Computed values

## (101) CrSi$_{2}$ surface (I4/mmm, tetragonal), no spin
DFT (PBE) results
specific surface energy: 2.24 J/m^2

## BaAc$_{2}$Pd$_{3}$ (Cmcm, orthorhombic)
r2SCAN+rVV10 results
ρ: 8.84 g/cm^3
cohesive energy: 4.61 eV per atom
D(E$_{F}$): 0.552 per eV per atom

## K$_{4}$Ca(CN$_{2}$)$_{3}$ (R$\bar{3}$m, rhombohedral)
an estimate of Eu²⁺'s light (r2SCAN+U ΔSCF and a learned potential's force constants, scaled to measurement) results
Eu²⁺ 5d-4f PL energy (est.): 2.40 eV

## H in Ti-doped Rh (10000 ppm Ti, 150 °C, +0.75 GPa)
PBE with harmonic solubility and trapping results
remark: positive pressure is hydrostatic tension
log10 of the apparent Sieverts' law constant in mol/(m³ Pa^0.5): -2.78

## Sr$_{2}$Ca(BO$_{3}$)$_{2}$ (C2/m, monoclinic)
an optimally tuned hybrid (PBE-based) results
optimally tuned short-range exact-exchange fraction: 32.7 %
spread of the WF selected for tuning: 1.07 Å²

## TiTa2B6 (P6/mmm)
r2SCAN meta-GGA results
formation energy: -0.86 eV per atom

## Rb$_{2}$SiS$_{3}$ (C2/m, monoclinic)
HSE06 hybrid DFT results
computed E$_{g}$: 3.91 eV

## NiO2 (P-3m1)
DFT (PBE) results
magnetic moment: 0.00 μB per atom

## SrAl$_{2}$S$_{4}$ (I4/m, tetragonal)
HSE06 hybrid DFT results
computed minimum direct band gap: 4.69 eV

## surface of H$_{2}$N–Si–CH$_{2}$–Si–H dimers at an applied strain of +1.5%
DFT (PBE) results
strain and steric energy: 0.16 eV per dimer
ionisation energy I: 3.93 eV

## TmCu2Si2 (I4/mmm, #139)
r2SCAN meta-GGA results
ρ: 7.70 g/cm^3
E$_{compound}$ − E$_{competing}$ phases: -95 meV per atom
D(E$_{F}$): 0.20 per eV per atom

## Ac$_{2}$BiI$_{2}$ (P$\bar{3}$m1, trigonal)
rev-vdW-DF2 results
magnetic moment: 0.00 μB per atom